- TiN(100) (clean surface), surface Ti atom (bonded to 5 N, and to O of the adsorbate; 0.1 Å below the adsorbate-free surface's top heavy atom) beside intact adsorbed HCOOH, adsorbed at a surface density of 0.86 × 10¹⁴ per cm²: RPBE ΔSCF on r2SCAN+rVV10 geometries (remark: its lab check passed, but had no case like this; its calibration, in a metal, may not carry over; at best metastable, as a reacted form is lower) binding energy Eb of the titanium 2p3/2 level with respect to the Fermi energy after calibration to one experimental line 454.90 eV
- clean C54-TiSi2(001), surface Ti atom (bonded to 8 Si, and to As of the adsorbate; level with the adsorbate-free surface's top heavy atom) beside intact adsorbed AsH3, adsorbed at a surface density of 0.64 × 10¹⁴ per cm²: PBEsol ΔSCF on r2SCAN+rVV10 geometries (remark: its lab check passed, but had no case like this; the thin slab distorts; the surface is metastable, as it has a lower form; its calibration, in a metal, may not carry over; at best metastable, as a reacted form is lower) binding energy Eb of the titanium 2p3/2 level with respect to the Fermi energy after calibration to one experimental line 453.71 eV